DFT results

Crystal & Symmetry & Case & Functional & Remark & Result \\
\hline
Ga$_{4}$YbMg & No. 187 & Ca dopant on an Yb site, 1 out of 6 & r2SCAN+SOC & doubtful & electronic DOS in a window of about ±0.4 eV centered on the Fermi energy 1.183 states/eV per atom \\
Nb$_{2}$Ta$_{6}$CN$_{3}$ & No. 10 & Sb dopant on a Nb site, 1 out of 4 & DFT (r2SCAN) & - & electronic DOS in a window of about ±0.4 eV centered on the Fermi energy 0.442 states/eV per atom \\
TiHf$_{3}$Se$_{6}$Te$_{2}$ & No. 10 & S dopant on a Te site, 1 out of 4 & DFT (LDA) & doubtful: the cells may differ in a second way, such as a distortion that only some of them made, so their differences needn't come from the stated change & electronic DOS in a window of about ±0.4 eV centered on the Fermi energy 0.274 states/eV per atom \\
Ga$_{2}$In$_{4}$N$_{5}$As & No. 1 & neutral Ga interstitial, supercell of 24 atoms & DFT-PBEsol & doubtful: a label or description may not fit the structure that was computed & electronic DOS in a window of about ±0.4 eV centered on the Fermi energy 0.164 states/eV per atom \\
Co5NiCu2 & Pmm2 & Fe substituting for Co (next to 8 Co and 4 Cu), 1 in 20 & DFT-PBEsol & - & electronic DOS in a window of about ±0.4 eV centered on the Fermi energy 1.082 states/eV per atom; spin polarization around the Fermi energy -63.25 %; total magnetic moment per cell 34.91 Bohr magnetons; maximum local spin moment 2.507 Bohr magnetons \\
TaZrHf$_{2}$S$_{8}$ & No. 12 & - & r2SCAN+D3(BJ)-ATM & - & electronic DOS in a window of about ±0.4 eV centered on the Fermi energy 0.308 states/eV per atom \\
VTi$_{2}$Hf$_{3}$N$_{6}$ & No. 156 & - & BEEF-vdW & - & electronic DOS in a window of about ±0.4 eV centered on the Fermi energy 0.464 states/eV per atom \\
Ga$_{5}$InSc$_{6}$ & No. 71 & neutral Sc vacancy (next to 6 Ga, 2 In and 6 Sc), supercell of 24 atoms & N12 & - & electronic DOS in a window of about ±0.4 eV centered on the Fermi energy 0.659 states/eV per atom \\
V$_{3}$Nb$_{2}$HfN$_{6}$ & No. 156 & - & DFT (r2SCAN) & - & electronic DOS in a window of about ±0.4 eV centered on the Fermi energy 0.350 states/eV per atom \\
Y3MnAl3Ge2 & P-62m & neutral Y on the Al site, supercell of 27 atoms & hybrid DFT (HSE06) & not the ground state & electronic DOS in a window of about ±0.4 eV centered on the Fermi energy 0.357 states/eV per atom; spin polarization around the Fermi energy -2.82 %; total magnetic moment per cell 8.825 Bohr magnetons; maximum local spin moment 3.802 Bohr magnetons \\
V$_{3}$WSeTe$_{7}$ & No. 160 & neutral vanadium vacancy (site 2 of 3), supercell of 36 atoms & rVV10 & doubtful: the cells may differ in a second way, such as a distortion that only some of them made, so their differences needn't come from the stated change & electronic DOS in a window of about ±0.4 eV centered on the Fermi energy 0.482 states/eV per atom; spin polarization around the Fermi energy 6.85 %; total magnetic moment per cell 6.511 Bohr magnetons \\
Al & No. 213 & Zn on a lattice site (site 1 of 2), 1 out of 40 & optB86b-vdW & doubtful & electronic DOS in a window of about ±0.4 eV centered on the Fermi energy 0.389 states/eV per atom \\